Calculations on Ge at the Ga site near the Si3N4-on-GaN polar-face interfaces (3.2 Å into the GaN from interface 1, the Ga face, (0001), of GaN against Si3N4) with HSE06 (remark: one site in one model; one charge is only metastable; this method missed its lab check) yield a transition level above valence band of GaN (+1/0) of 3.63 eV and a transition level above valence band of GaN (+1/-1) of 3.39 eV.